Simulation summary

Cs4HgCdTe2 (R-3m), neutral Cd-on-Hg antisite, under -2% of biaxial strain in the (0001) plane ({111} on the underlying cubic axes), 32-atom cell, from the pure elements by DFT (PBE) → formation energy 0.6 eV
CoPdTe4 (P2/m), neutral missing Pd atom, pure-element reservoirs, 24-atom supercell by DFT (PBEsol) (remark: doubtful: it includes the strain energy of another functional's geometry) → formation energy 1.2 eV
ordered Zr0.25Ti0.75Si (Pm), neutral missing Zr atom, pure-element reservoirs, 32-atom supercell by DFT (PBE) → formation energy 3.6 eV
FePtNi6 (Fm-3m), neutral Ni on the Pt site, pure-element reservoirs, 32-atom supercell by DFT (PBEsol) → formation energy 0.3 eV
WSSe, neutral missing S atom in a sheet, pure-element reservoirs, 36-atom supercell by DFT (PBEsol) → formation energy 3.3 eV
ordered Si0.5Ge0.5 (Cm), neutral missing Ge atom (site 5 of 6), Ge-rich case, periodic cell with 36 atoms by PET-OMAD-S (machine-learned potential) → formation energy 2.9 eV
WN (P63/mmc), neutral N vacancy, 32-atom cell, W-rich by PET-OMAD-S (machine-learned potential) → formation energy 0.4 eV
LiSr3SbO6 (R-3c), neutral Li on the Sr site, pure-element reservoirs, 44-atom supercell by DFT (PBE) → formation energy 4.2 eV
AgP2BiSe6, neutral missing P atom (site 1 of 2) in a sheet, pure-element reservoirs, 30-atom supercell by DFT (PBE) (remark: doubtful) → formation energy 2.5 eV
SnSi4C5 (I-4m2), neutral Si-on-C antisite (site 1 of 3), 50-atom cell, from the pure elements by PBE+D3 (remark: doubtful: it includes the strain energy of another functional's geometry) → formation energy 3.1 eV
B2NP (R3m), neutral B on the P site, pure-element reservoirs, 52-atom supercell by SevenNet-l3i5 (machine-learned potential) (remark: doubtful: it relaxed to a cell whose proportions differ from the given one's by over 8%) → formation energy 0.1 eV
MoSSe (P-6m2), neutral Se on the Mo site (next to 6 S), pure-element reservoirs, 24-atom supercell by PBE+D3(BJ) → formation energy 5.8 eV
zincblende SnC (F-43m), neutral missing Sn atom, Sn-rich case, periodic cell with 32 atoms by SevenNet-l3i5 (machine-learned potential) → formation energy 6.2 eV
K2Sb2HfS6 (P-3), neutral Sb self-interstitial, pure-element reservoirs, 33-atom supercell by r2SCAN+SOC (remark: doubtful: it includes the strain energy of another functional's geometry) → formation energy 2.8 eV
TlAlSSe (R3m), neutral Se vacancy, 28-atom cell, from the pure elements by DFT (PBEsol) → formation energy 1.8 eV
2H-BaCoO3 (P63/mmc), neutral missing Co atom, pure-element reservoirs, 30-atom supercell by DFT (PBE) (remark: doubtful: it includes the strain energy of another functional's geometry) → formation energy 4.4 eV